Calculated properties

Calculations on CsErS2 (R-3m) with r2SCAN+rVV10 yield a volume per atom of 28 Å^3/atom.
Calculations on the F_O defect in HfOS (P213) with HSE06 yield a defect acceptor ionization energy EA − EV calculated with HSE06 of 3.99 eV.